Q: What does r2SCAN give for AgCaF$_{5}$ (space group P$\bar{1}$)?
A: The capacity for Li down to 1.5 V is 331 mAh/g and the change of volume with Li down to 1.5 V is 3 %.

Q: What does r2SCAN give for AgBaF$_{5}$ (space group P$\bar{1}$)?
A: The capacity for Li down to 1.5 V is 236 mAh/g and the change of volume with Li down to 1.5 V is -11 %.